First-principles data

According to rev-vdW-DF2 on r2SCAN+rVV10 geometries, one O₂ molecule on suspended graphene with a pore of one removed hexagon (six atoms) (remark: r2SCAN+rVV10 missed its lab check on the few such cases measured; one such state, which may not be the lowest) has a ΔE for dissociative chemisorption from the free gas of -9.82 eV.
According to HSE06-D3(BJ) on r2SCAN+rVV10 geometries, a single O₂ molecule on a free-standing h-BN monolayer containing a ten-atom hole of two fused rings, with one H on each of its 8 rim atoms (faces of the relaxed defect differ, and one is labelled the upper face) (remark: r2SCAN+rVV10 missed its lab check on the few such cases measured; the molecule can also react with the sheet; partly strain, at r2SCAN+rVV10's lattice constant) has an energy at the translocation transition state relative to the isolated gas species and membrane of 0.20 eV and a sieving barrier relative to the upper-side physisorption well of 0.274 eV.